Simulation summary

DFT-r2SCAN run on CaCoIrSi₂ (space group I4̄m2, no. 119) finished: total e–ph coupling constant = 0.20, percentage of the electron-phonon coupling constant λ from the three lowest branches = 32 %, critical temperature for superconductivity = 0.00 K, anisotropic superconducting transition temperature = 0.00 K, Sommerfeld constant γ including the electron-phonon factor (1 + λ) = 4.1 mJ/(K² mol of formula units), DOS at EF summed over both spin channels = 0.29 per eV per atom